| crystal | case | functional | rise of the Mo (at 13.31 fs) [Å] | rise of the Mo (at 25.01 fs) [Å] | rise of the Mo (at 42.11 fs) [Å] | rise of the Mo (at 62.17 fs) [Å] | rise of the Mo (at 85.78 fs) [Å] | rise of the Mo (at 112.5 fs) [Å] |
|---|---|---|---|---|---|---|---|---|
| clean Mo(110) surface after addition of 4.8 Cl/nm² | recoil ejection of Mo from the surface, surface-normal outward recoil, E_r = 9.989 eV, Mo with 10 Mo-Mo / 2 Mo-Cl bonds to the surface, 1.82 Å below the topmost atom, lateral cell 0.84 nm², 0 K, one trajectory | r²SCAN molecular dynamics | 0.58 | 1.02 | 1.55 | 2.07 | 2.58 | 3.06 |